{"formula": "amorphous multicomponent oxide with In, Ga and Zn cations in a mole ratio of 3:2:1", "case": "O atom (neighbours In at 2.02 Å (which has 4 O), In at 2.07 Å (5 O), In at 2.19 Å (5 O); 2.58 Å from the defect) at an O vacancy (charge +2; the missing O was bonded to 4 In; nearest metals In at 2.3 Å, In at 2.5 Å, In at 2.6 Å, In at 2.9 Å and In at 3.2 Å)", "xc": "r2SCAN meta-GGA", "remark": "such values missed their lab check; a learned potential made the glass", "¹⁷O quadrupolar coupling constant C_Q [MHz]": 6.13, "η (EFG)": 0.34}
{"formula": "amorphous indium-gallium oxide (2:1 In:Ga)", "case": "O atom (bonded to 3 In and 1 Ga; 2.74 Å from the defect) at an O vacancy with one H 4.1 Å away (charge -1; as H on metal; the missing O was bonded to 1 In and 2 Ga; the metals nearest to the vacant site are In at 1.6 Å, In at 1.6 Å, In at 2.9 Å, In at 3.2 Å and Ga at 3.5 Å)", "xc": "LAK on r2SCAN geometries", "remark": "such values missed their lab check; a learned potential made the glass; metals trap two of the electrons, and in HSE06 such forms are almost never as stable as charge +1", "¹⁷O quadrupolar coupling constant C_Q [MHz]": 1.56}
{"formula": "amorphous gallium-zinc oxide (1:5 Ga:Zn)", "case": "O atom (bonded to 1 Ga and 3 Zn at 1.87 to 2.06 Å), defect-free, quenched sample 5", "xc": "r2SCAN with semicore states", "remark": "such values missed their lab check; a learned potential made the glass", "¹⁷O quadrupolar coupling constant C_Q [MHz]": 3.41}
{"formula": "amorphous gallium-zinc oxide (1:2 Ga:Zn)", "case": "O atom (bonded to 2 Ga and 1 Zn; 1.87 Å from the defect) at interstitial H (charge +1; as a hydroxyl; nearest metals Zn at 2.3 Å, Zn at 2.4 Å, Ga at 2.6 Å, Zn at 2.7 Å and Zn at 3.1 Å)", "xc": "HSE06 on r2SCAN geometries", "remark": "such values missed their lab check; a learned potential made the glass; includes a lasting rearrangement of the glass", "¹⁷O quadrupolar coupling constant C_Q [MHz]": 4.65}
{"formula": "amorphous indium-zinc oxide (1:2 In:Zn)", "case": "O atom (bonded to 4 Zn; 3.41 Å from the defect) at an O vacancy (charge 0; the missing O was bonded to 2 In and 2 Zn; nearest metals Zn at 1.7 Å, In at 2.1 Å, In at 2.1 Å, Zn at 2.7 Å and Zn at 3.3 Å)", "xc": "r2SCAN meta-GGA", "remark": "such values missed their lab check; a learned potential made the glass; it may ionize in a larger cell; the sign means little, as η is near 1", "¹⁷O quadrupolar coupling constant C_Q [MHz]": -3.20, "η (EFG)": 0.90}
{"formula": "amorphous In-Zn oxide (In:Zn = 1:3)", "case": "O atom (bonded to 1 In and 3 Zn; 3.54 Å from the defect) at an O vacancy with one H 2.1 Å away (charge -1; as H on metal; the missing O was bonded to 2 In and 2 Zn; the metals nearest to the vacant site are Zn at 1.7 Å, In at 2.0 Å, Zn at 2.3 Å, In at 2.6 Å and Zn at 2.6 Å)", "xc": "r2SCAN meta-GGA", "remark": "such values missed their lab check; a learned potential made the glass; it may ionize in a larger cell; metals trap two of the electrons, and in HSE06 such forms are almost never as stable as charge +1", "¹⁷O quadrupolar coupling constant C_Q [MHz]": -1.68, "η (EFG)": 0.35}
{"formula": "amorphous indium-gallium oxide (1:2 In:Ga)", "case": "O atom (bonded to 3 In and 1 Ga at 1.93 to 2.33 Å), defect-free, quenched sample 8", "xc": "LAK on r2SCAN geometries", "remark": "such values missed their lab check; a learned potential made the glass", "¹⁷O quadrupolar coupling constant C_Q [MHz]": 2.31}
{"formula": "amorphous indium-gallium oxide (1:1 In:Ga)", "case": "O atom (bonded to 2 In and 2 Ga at 1.88 to 2.38 Å), defect-free, quenched sample 5", "xc": "LAK on r2SCAN geometries", "remark": "such values missed their lab check; a learned potential made the glass; the sign means little, as η is near 1", "¹⁷O quadrupolar coupling constant C_Q [MHz]": 2.90}
{"formula": "amorphous multicomponent oxide with In, Ga and Zn cations in a mole ratio of 2:3:1", "case": "O atom (bonded to 2 Ga and 1 Zn at 1.84 to 2.14 Å), defect-free, quenched sample 4", "xc": "LAK on r2SCAN geometries", "remark": "such values missed their lab check; a learned potential made the glass", "¹⁷O quadrupolar coupling constant C_Q [MHz]": 3.50}
{"formula": "amorphous multicomponent oxide with In, Ga and Zn cations in a mole ratio of 4:1:1", "case": "O atom (bonded to 3 In and 1 Zn; 2.80 Å from the defect) at an O vacancy (charge +2; the missing O was bonded to 2 In and 1 Ga; nearest metals Ga at 2.2 Å, In at 2.3 Å, In at 2.4 Å, Zn at 3.0 Å and In at 3.0 Å)", "xc": "LAK on r2SCAN geometries", "remark": "such values missed their lab check; a learned potential made the glass; includes a lasting rearrangement of the glass", "¹⁷O quadrupolar coupling constant C_Q [MHz]": -2.71}
{"formula": "amorphous indium-gallium oxide (1:5 In:Ga)", "case": "O atom (bonded to 3 Ga; 2.39 Å from the defect) at an O vacancy holding one H (charge -1; as H on metal; the missing O was bonded to 1 In and 2 Ga; nearest metals Ga at 1.6 Å, Ga at 2.0 Å, In at 2.2 Å, Ga at 3.3 Å and Ga at 3.3 Å)", "xc": "LAK on r2SCAN geometries", "remark": "such values missed their lab check; a learned potential made the glass; metals trap two of the electrons, and in HSE06 such forms are almost never as stable as charge +1", "¹⁷O quadrupolar coupling constant C_Q [MHz]": 5.23}
{"formula": "amorphous multicomponent oxide with In, Ga and Zn cations in a mole ratio of 1:2:1", "case": "O atom (bonded to 1 In and 2 Ga at 1.83 to 2.19 Å), defect-free, quenched sample 6", "xc": "r2SCAN with semicore states", "remark": "such values missed their lab check; a learned potential made the glass", "¹⁷O quadrupolar coupling constant C_Q [MHz]": 5.81}
{"formula": "amorphous gallium-zinc oxide (2:1 Ga:Zn)", "case": "O atom (bonded to 2 Ga and 1 Zn; 3.09 Å from the defect) at an O vacancy (charge +2; the missing O was bonded to 2 Ga and 2 Zn; nearest metals Ga at 2.1 Å, Zn at 2.2 Å, Ga at 2.4 Å, Ga at 3.5 Å and Zn at 3.5 Å)", "xc": "LAK on r2SCAN geometries", "remark": "such values missed their lab check; a learned potential made the glass; includes a lasting rearrangement of the glass; the sign means little, as η is near 1", "¹⁷O quadrupolar coupling constant C_Q [MHz]": -4.50}
{"formula": "a-InGaZnO4 (cooling rate 3 K/ps)", "case": "O atom (bonded to 1 In and 3 Zn; 3.78 Å from the defect) at an O vacancy (charge 0; the missing O was bonded to 2 In and 2 Zn; nearest metals In at 1.9 Å, In at 1.9 Å, Zn at 2.2 Å, Zn at 2.3 Å and Ga at 3.4 Å)", "xc": "LAK on r2SCAN geometries", "remark": "such values missed their lab check; a learned potential made the glass", "¹⁷O quadrupolar coupling constant C_Q [MHz]": -2.91}
{"formula": "amorphous indium-zinc oxide (1:1 In:Zn)", "case": "O atom (bonded to 2 In and 2 Zn; 2.89 Å from the defect) at an O vacancy (charge 0; the missing O was bonded to 1 In and 2 Zn; nearest metals Zn at 1.4 Å, Zn at 1.7 Å, In at 1.9 Å, Zn at 3.4 Å and Zn at 3.5 Å)", "xc": "HSE06 on r2SCAN geometries", "remark": "such values missed their lab check; a learned potential made the glass; the sign means little, as η is near 1", "¹⁷O quadrupolar coupling constant C_Q [MHz]": 1.25}
{"formula": "amorphous Ga2O3", "case": "O atom (bonded to 3 Ga; 3.05 Å from the defect) at an O vacancy with one H 2.6 Å away (charge -1; as H on metal; the missing O was bonded to 4 Ga; the metals nearest to the vacant site are Ga at 1.5 Å, Ga at 1.8 Å, Ga at 2.3 Å, Ga at 2.3 Å and Ga at 3.3 Å)", "xc": "r2SCAN meta-GGA", "remark": "such values missed their lab check; a learned potential made the glass; metals trap two of the electrons", "¹⁷O quadrupolar coupling constant C_Q [MHz]": 4.94, "η (EFG)": 0.26}
{"formula": "amorphous indium-zinc oxide (2:1 In:Zn)", "case": "O atom (bonded to 3 In and 1 Zn at 2.00 to 2.32 Å), defect-free, quenched sample 7", "xc": "r2SCAN with semicore states", "remark": "such values missed their lab check; a learned potential made the glass", "¹⁷O quadrupolar coupling constant C_Q [MHz]": -3.00}
{"formula": "amorphous gallium-zinc oxide (1:1 Ga:Zn)", "case": "O atom (neighbours Ga at 1.92 Å (which has 4 O), Ga at 1.94 Å (4 O), Ga at 2.02 Å (4 O), Zn at 2.05 Å (4 O); 3.96 Å from the defect) at an O vacancy (charge +2; the missing O was bonded to 2 Ga and 1 Zn; nearest metals Ga at 2.0 Å, Ga at 2.1 Å, Zn at 2.5 Å, Ga at 3.3 Å and Ga at 3.4 Å)", "xc": "r2SCAN meta-GGA", "remark": "such values missed their lab check; a learned potential made the glass", "¹⁷O quadrupolar coupling constant C_Q [MHz]": -3.21, "η (EFG)": 0.10}
{"formula": "amorphous multicomponent oxide with In, Ga and Zn cations in a mole ratio of 1:3:6", "case": "O atom (bonded to 2 Ga and 1 Zn; 2.99 Å from the defect) at an O vacancy (charge +2; the missing O was bonded to 1 Ga and 2 Zn; nearest metals Zn at 2.3 Å, Zn at 2.4 Å, Zn at 2.9 Å, Ga at 3.0 Å and Ga at 3.1 Å)", "xc": "HSE06 on r2SCAN geometries", "remark": "such values missed their lab check; a learned potential made the glass; includes a lasting rearrangement of the glass", "¹⁷O quadrupolar coupling constant C_Q [MHz]": 4.83}
{"formula": "amorphous In-Ga-Zn oxide (In:Ga:Zn = 1:4:1)", "case": "O atom (bonded to 1 In and 3 Ga at 1.87 to 2.60 Å), defect-free, quenched sample 4", "xc": "LAK on r2SCAN geometries", "remark": "such values missed their lab check; a learned potential made the glass", "¹⁷O quadrupolar coupling constant C_Q [MHz]": 2.80}
{"formula": "amorphous In-Ga-Zn oxide (In:Ga:Zn = 5:1:6)", "case": "O atom (bonded to 2 In and 2 Zn; 3.18 Å from the defect) at an O vacancy (charge +2; the missing O was bonded to 2 In and 2 Zn; nearest metals In at 2.2 Å, Zn at 2.5 Å, Zn at 2.5 Å, Zn at 2.9 Å and Zn at 3.2 Å)", "xc": "HSE06 on r2SCAN geometries", "remark": "such values missed their lab check; a learned potential made the glass; includes a lasting rearrangement of the glass", "¹⁷O quadrupolar coupling constant C_Q [MHz]": -2.50}
{"formula": "amorphous multicomponent oxide with In, Ga and Zn cations in a mole ratio of 3:1:1", "case": "O atom (bonded to 3 In; 3.09 Å from the defect) at an O vacancy holding one H (charge -1; as H on metal; the missing O was bonded to 2 In, 1 Ga and 1 Zn; nearest metals Zn at 2.0 Å, Ga at 2.1 Å, In at 2.3 Å, In at 2.5 Å and In at 3.2 Å)", "xc": "HSE06 on r2SCAN geometries", "remark": "such values missed their lab check; a learned potential made the glass; it may ionize in a larger cell; metals trap two of the electrons, and in HSE06 such forms are almost never as stable as charge +1", "¹⁷O quadrupolar coupling constant C_Q [MHz]": 3.70}
{"formula": "amorphous In-Zn oxide (In:Zn = 5:1)", "case": "O atom (bonded to 3 In and 1 Zn at 2.07 to 2.29 Å), defect-free, quenched sample 4", "xc": "LAK on r2SCAN geometries", "remark": "such values missed their lab check; a learned potential made the glass", "¹⁷O quadrupolar coupling constant C_Q [MHz]": 2.71}
{"formula": "amorphous multicomponent oxide with In, Ga and Zn cations in a mole ratio of 3:1:2", "case": "O atom (bonded to 3 In and 1 Zn; 3.29 Å from the defect) at interstitial H (charge +1; as a hydroxyl; nearest metals Zn at 2.5 Å, In at 2.5 Å, In at 2.8 Å, In at 2.9 Å and Ga at 2.9 Å)", "xc": "r2SCAN meta-GGA", "remark": "such values missed their lab check; a learned potential made the glass", "¹⁷O quadrupolar coupling constant C_Q [MHz]": -3.42, "η (EFG)": 0.15}